{"compound": "HfC", "space_group": "Fm-3m", "system": "Sn migration by the vacancy mechanism, on C's site, paired with a vacancy of C, rich limits set by the pure elements or spontaneous vacancies, ignoring other compounds", "method": "RPBE on r2SCAN geometries", "remark": "the same calculation in r2SCAN missed its lab check; diffusion in real samples may be far faster", "Hf-rich activation energy for diffusion via equilibrium vacancies [eV]": 3.14, "C-rich activation energy for diffusion via equilibrium vacancies [eV]": 4.26}
{"compound": "Al3Ru2", "space_group": "I4/mmm, no. 139", "system": "vacancy-assisted Mg migration, Ru-substitutional, in a pair with V_Ru, rich limits at Δμ_i = 0 or zero vacancy formation energy, whichever is reached first, without other compounds", "method": "RPBE on r2SCAN geometries", "remark": "the same calculation in r2SCAN missed its lab check; an upper bound; diffusion in real samples may be far faster", "Ru-rich activation energy for diffusion via equilibrium vacancies [eV]": 4.93, "Al-rich activation energy for diffusion via equilibrium vacancies [eV]": 3.25}
{"compound": "AlNi", "space_group": "Pm-3m, no. 221", "system": "vacancy-assisted Y migration, Al-substitutional, in a pair with V_Al, rich limits at Δμ_i = 0 or zero vacancy formation energy, whichever is reached first, without other compounds", "method": "RPBE on r2SCAN geometries", "remark": "the same calculation in r2SCAN missed its lab check; diffusion in real samples may be far faster", "Ni-rich activation energy for diffusion via equilibrium vacancies [eV]": 2.13, "Al-rich activation energy for diffusion via equilibrium vacancies [eV]": 3.17}
{"compound": "HfN", "space_group": "Fm-3m, no. 225", "system": "vacancy-assisted Mg migration, Hf-substitutional, in a pair with V_Hf, rich limits at Δμ_i = 0 or zero vacancy formation energy, whichever is reached first, without other compounds", "method": "DFT-r2SCAN", "remark": "this method missed its lab check; diffusion in real samples may be far faster", "Hf-rich activation energy for diffusion via equilibrium vacancies [eV]": 5.30, "N-rich activation energy for diffusion via equilibrium vacancies [eV]": 4.42}